Calculated properties

[DFT-r2SCAN] amorphous Ga-Zn oxide (Ga:Zn = 2:1), O atom (bonded to 2 Ga and 1 Zn; 3.06 Å from the defect) at an O vacancy (charge +2; the missing O was bonded to 2 Ga and 1 Zn; nearest metals Zn at 2.2 Å, Ga at 2.7 Å, Ga at 3.3 Å, Ga at 3.5 Å and Zn at 3.5 Å) (remark: not checked against measurements; a learned potential made the glass; without the cell's charged background, about 0.2 eV higher per unit of positive charge; with the core hole its sign may differ): initial-state O 1s binding energy relative to the average for oxygen in the defect-free film = 0.18 eV, initial-state oxygen 1s core-electron binding energy minus that of the same atom without the defect = 0.15 eV
[harmonic transition-state theory on optB88-vdW//rev-vdW-DF2] reaction ScBr* + H* → Sc* + HBr* on Sc/Si-terminated ScSi(010) (axes c < a < b) (remark: the same calculation in rev-vdW-DF2 missed its lab check on barriers; the path's real top is probably higher; only an estimate, as no saddle converged): lg(k_rev/s⁻¹) at 300 °C, site-normalised, unit coverages = 13.1
[DFT-r2SCAN] antipolar orthorhombic (Pbca) HfO₂ co-doped with 3.12 cat.% Mg and 3.12 cat.% Mo, 0 GPa, Hf₃₀MgMoO₆₄ quasirandom supercell, single configuration (remark: not checked against measurements): smallest pseudocubic lattice constant = 4.998 Å, pseudocubic lattice parameter bpc, with apc ≤ bpc ≤ cpc = 5.059 Å, long-axis lattice parameter of the pseudocubic cell = 5.219 Å
[a mean-field microkinetic model on r2SCAN+rVV10//rev-vdW-DF2 (worse than guessing on published processes)] Ru(hfac)2(CO)₂ plus CH₃OH thermal ALD route to Ru on Ru(0001), precursor dosed first, doses: 10 Pa for 2 s then 100 Pa for 10 s, with 5 s purges, hfac: hexafluoroacetylacetonate (remark: this model missed its lab check; the model has no sink for the precursor's carbon, so any that stays limits growth; no growth of Ru, with solid C favoured; that may be false, as this functional puts deposition too far uphill): net growth per cycle of ruthenium at a deposition temperature of 100 °C = 0.00 atoms/nm², net growth per cycle of ruthenium at a deposition temperature of 200 °C = 0.00 atoms/nm², net growth per cycle of ruthenium at a deposition temperature of 300 °C = 0.00 atoms/nm², net growth per cycle of ruthenium at a deposition temperature of 400 °C = 0.00 atoms/nm²
[DFT-r2SCAN] GaP, Be substitutional on Ga, lowest-energy structure taken separately for each charge (remark: not checked against measurements): one third of the trace of the isotropic elastic dipole tensor, Tr(P)/3, in the -1 charge state with the Fermi energy at the valence-band edge (positive if the defect expands the lattice) = -6.2 eV
[ωB97X-D3(BJ)] reactant complex of the gas-phase protolysis Ru(Me-amd)2(CO)2 + H2O2 → Ru(Me-amd)(OOH)(CO)2 + HMe-amd, singlet; HMe-amd: N,N'-dimethylacetamidine, Me-amd: N,N'-dimethylacetamidinate: Ru-N bond length (bond that breaks during the reaction) = 2.08 Å, Mayer bond order (MBO) of the Ru–N bond cleaved during the reaction = 0.95, H-O bond length (bond that breaks during the reaction) = 0.99 Å, Mayer bond order (MBO) of the H–O bond cleaved during the reaction = 0.94, distance between the Ru and O atoms that become bonded in the reaction = 4.06 Å, Mayer bond order of the Ru–O bond formed in the reaction = 0.00
[r2SCAN-D4/SMD//B3LYP-D4] aqueous cleavage of the Sn-O bond of Sn(OH)3-OGa(OH)2(H2O) (a cluster model of an oxide of In, Ga, Zn or Sn, such as IGZO or ITO) by oxalic acid, explicit solvation by 3 further H2O, 1 mol dm⁻³ etchant, mechanism in which the metal first coordinates the new ligand (remark: this method missed its lab check; the change with temperature is unreliable; rough, as its top isn't a saddle; the metal has fewer neighbors than in many solids, so may react far more easily than its film; the metal may hold too few waters; ωB97M-V's barriers on metals are below measured ones; forms with a further bridge, which can be much lower, were left out): decadic logarithm of the Eyring–Polanyi rate per bond in s⁻¹ at 80 °C with etchant at 1 mol dm⁻³ = 4.6
[G0W0@ωB97X-D3(BJ)//ωB97X-D3(BJ)] gaseous Ta(NEt2), name: (diethylamido)tantalum (remark: not checked against measurements): ionisation energy of occupied level 1, counted from the highest, degenerate levels grouped = 6.3 eV, ionisation energy of occupied level 2, counted from the highest, degenerate levels grouped = 6.4 eV, ionisation energy of occupied level 3, counted from the highest, degenerate levels grouped = 6.7 eV, ionisation energy of occupied level 4, counted from the highest, degenerate levels grouped = 7.2 eV, ionisation energy of occupied level 5, counted from the highest, degenerate levels grouped = 9.0 eV, ionisation energy of occupied level 6, counted from the highest, degenerate levels grouped = 11.4 eV
[PBEsol on rescaled r2SCAN geometries] Cu [Fm-3m], Mg–Mg solute pair (both atoms on Cu lattice sites), 108-atom host supercell (remark: the same calculation in r2SCAN missed its lab check on indium's pairs in Cu and Ag): E_bind for the most energetically favourable geometry found (positive if bound) = 0.030 eV
[r2SCAN+rVV10] GaMe3 adsorbed on InP(100)-(2×2), ending in P dimers with one H each, undissociated, 0.72 molecules/nm² (remark: at best metastable, as a reacted form is lower in r2SCAN+rVV10): shortest Ga-P bond length between adsorbate and surface = 2.53 Å, largest Ga-C bond length change upon adsorption = 0.050 Å
[r2SCAN ΔSCF on HSE06 geometries] Hf₀.₅Zr₀.₅O₂ on Si(001) with an interfacial SiO₂ layer, O atom (bonded to 2 Hf at 1.97 to 2.31 Å and 1 Zr at 2.16 Å; 3.5 Å from the defect's centre; 2.3 Å into the amorphous Hf0.5Zr0.5O2 from the SiO2/Hf0.5Zr0.5O2 interface nearest the channel's lower face) at interstitial H (charge -1; 4.4 Å into the amorphous Hf0.5Zr0.5O2 from the SiO2/Hf0.5Zr0.5O2 interface nearest the channel's lower face) in a stack (remark: atoms' shifts narrowly missed their lab check; one small model of the interface; includes a wider rearrangement of the stack; includes this model's interface dipole; not converged with the cell's size): O 1s BE shift vs. the mean BE inside defect-free a-SiO₂ on the channel's top surface = -2.05 eV
[DFT-r2SCAN] amorphous In-Ga-O with In:Ga = 2:1, O atom (bonded to 3 In and 1 Ga; 3.82 Å from the defect) at an O vacancy (charge 0; the missing O was bonded to 3 In; nearest metals In at 1.7 Å, In at 2.0 Å, In at 2.2 Å, In at 3.2 Å and In at 3.3 Å) (remark: not checked against measurements; a learned potential made the glass; with the core hole its sign may differ): initial-state O 1s binding energy relative to the average for oxygen in the defect-free film = 0.04 eV, initial-state oxygen 1s core-electron binding energy minus that of the same atom without the defect = 0.00 eV
[DFT-r2SCAN] BAs [F-43m], stretched along [100] with all other stress components relaxed to a constant 8 GPa hydrostatic pressure, stress and strain in excess of their hydrostatic values: transverse strain ε_[010] under an applied tensile strain of 1% = -0.2 %, transverse strain ε_[010] under an applied tensile strain of 2.5% = -0.5 %, transverse strain ε_[010] under an applied tensile strain of 5% = -0.9 %, transverse strain ε_[010] under an applied tensile strain of 7.5% = -1.3 %, transverse strain ε_[010] under an applied tensile strain of 10% = -1.6 %, transverse strain ε_[010] under an applied tensile strain of 12.5% = -1.8 %
[DFT-HSE06] oxygen vacancy in amorphous mixed In–Ge oxide, metal ratio In:Ge = 5:1, 9-site average, local environment of the O site: 4 In (remark: a learned potential made the glass; probably too shallow; leaves out levels buried in the valence band; some of its traps are shallow in r2SCAN, and may ionise in a larger cell): ε_def − E_CBM (occupied Kohn-Sham level), q = 0 = -0.80 eV
[DD-PBE0 on HSE06 geometries] 4H-SiC [P63mc], B on C's site next to S on C's site, 4H polytype, charge 0, spin 1/2, on the hexagonal site of C and the quasi-cubic site of C, about C1 symmetry, nucleus: C with 4 Si at 1.88 to 1.89 Å, 3.56 Å from the atom with the most spin (remark: probably depends on the cell's size): A_iso(¹³C) = 28.5 MHz, axial component b of the carbon-13 hyperfine tensor (A∥ = a + 2b) = 0.15 MHz, net unpaired spin inside the atomic Voronoi polyhedron = 0.005 electrons
[r2SCAN+rVV10] a-Ga₂O₃, reaction Ga-O + NH3 → Ga-NH2 + H-O of one molecule with one Ga-O bond, single reaction site picked for a low TS: breaking bond 1.78 Å, first shell of attacked Ga 4 O, first shell of leaving O 2 Ga, angle at leaving atom 140° (remark: not checked against measurements; a learned potential made the glass; other bonds change too; the search is unsure in glasses with a metal): E(pre-reaction complex) − E(empty glass) − E(free molecule) = -0.22 eV